First-principles data

crystal  symmetry  theory  relative contribution of polar optical phonons to hole scattering in the pure crystal at 600 K [%]  p-type power factor anisotropy at 600 K (AMSET, best-axis peak over worst-axis value at the same doping)  p-type PF_max (AMSET, best axis, 600 K) [μW/(cm K²)]  σ (p = 10¹⁹ cm⁻³, 600 K, AMSET) [S/cm]  AMSET carrier mobility at a p-type doping level of 10¹⁹ cm⁻³ and T = 600 K [cm² V⁻¹ s⁻¹]
Mg3HgTe4  P-43m  AMSET without the carriers' screening of phonons (r2SCAN's bands fitted to HSE06's, with spin-orbit coupling)  94  1.0  8.0  14  9
wolframite-type ScTaO4  -  AMSET without the carriers' screening of phonons (r2SCAN's bands fitted to HSE06's, with spin-orbit coupling)  94  1.7  5.5  1  1